DFT results

NiAs-type magnesium telluride [P6_3/mmc]
functional: r2SCAN
theoretical energy band gap: 1.40 eV
observed: MgTe (phase not stated): band gap 3.6 eV

phenacite-type zinc orthogermanate
functional: HSE06
theoretical energy band gap: 4.05 eV
observed: band gap 4.68 eV

SnZrF6 [R-3]
functional: HSE06
theoretical energy band gap: 5.38 eV

Sr2CaNb4O8Te [P21/m]
functional: HSE06
theoretical energy band gap: 1.81 eV

Cd2(BF4)As [I-42d]
functional: DD-r2SCANH with spin-orbit coupling
theoretical energy band gap: 3.98 eV

MoTi3N4 [P6_3/mmc]
functional: r2SCAN
theoretical energy band gap: 0.00 eV

CaWN2 [I-42d]
functional: HSE06
theoretical energy band gap: 0.00 eV

SnBi2S4 [Pnma]
functional: r2SCAN
theoretical energy band gap: 0.92 eV
observed: SnBi2S4 (hexagonal): band gap 0.54 eV